Calculated properties

r2SCAN run on Rb2MgMnF6 in No. 123, +1% (001) biaxial strain (remark: not the ground state) finished: magnetic moment per atom = 0.50 μB per atom
HSE06 run on SrV10O15 in No. 64, +1% uniaxial deformation along [010] (remark: doubtful) finished: magnetic moment per atom = 0.23 μB per atom
WC run on RuFeIr4 in No. 47 finished: magnetic moment per atom = 0.31 μB per atom
MS-PBEl run on GaPdMn2N in P4/mmm (remark: not the ground state; doubtful: it relaxed to a cell whose proportions differ from the given one's by over 8%) finished: magnetic moment per atom = 1.39 μB per atom
rVV10 run on CmPd3 in No. 221, -1.5% uniaxial deformation along [110] finished: magnetic moment per atom = 0.00 μB per atom
PBEsol run on ScMn2P2 in No. 139 finished: magnetic moment per atom = 0.26 μB per atom
PBEsol run on Cs2CuMnI5Cl in No. 42, ferromagnetic alignment finished: magnetic moment per atom = 0.40 μB per atom
PBEsol run on Mn2InTaO6 in No. 146 finished: magnetic moment per atom = 0.00 μB per atom
PBEsol+SOC run on Li2Ni2TeO6 in No. 12 (remark: not the ground state) finished: magnetic moment per atom = 0.36 μB per atom
HSE06 run on MnCdGe2As4 in No. 82 finished: magnetic moment per atom = 0.62 μB per atom
PBEsol run on Sc2CoGa in No. 123 finished: magnetic moment per atom = 0.14 μB per atom
PBEsol run on Cr3Pt5 in No. 123 (remark: doubtful: it relaxed to a cell whose proportions differ from the given one's by over 8%) finished: magnetic moment per atom = 0.08 μB per atom
HSE06 run on CsNpCuS3 in No. 63 finished: magnetic moment per atom = 0.50 μB per atom
v2-sregTM run on VIr4Fe3 in No. 139 (remark: not the ground state) finished: magnetic moment per atom = 0.97 μB per atom
PBEsol run on Sr2CuFeO3S in No. 129 (remark: doubtful: a reported test of magnetic order or of stability may not show what is said of it) finished: magnetic moment per atom = 0.53 μB per atom
HSE06 run on W3Cr3C2N4 in No. 156 finished: magnetic moment per atom = 0.62 μB per atom
optB86b-vdW run on Hf2Mn2N in No. 65 finished: magnetic moment per atom = 0.80 μB per atom
r2SCAN run on Mn2AgSnS4 in I-42m finished: magnetic moment per atom = 0.00 μB per atom
r2SCAN run on HfCr2In in No. 123 (remark: not the ground state) finished: magnetic moment per atom = 1.25 μB per atom
PBEsol run on CoNi3Fe4 in No. 160 finished: magnetic moment per atom = 1.63 μB per atom
PBEsol run on ordered MnSe0.5Te0.5 in No. 59, using the Cd2SeTe cell parameters finished: magnetic moment per atom = 2.42 μB per atom
BEEF-vdW run on Mo4CoGaS8 in No. 216 finished: magnetic moment per atom = 0.14 μB per atom
r2SCAN+D3(BJ)-ATM run on RuPd8 in No. 139 finished: magnetic moment per atom = 0.65 μB per atom
PBEsol run on Ru3Ag2Co7 in No. 156 finished: magnetic moment per atom = 0.82 μB per atom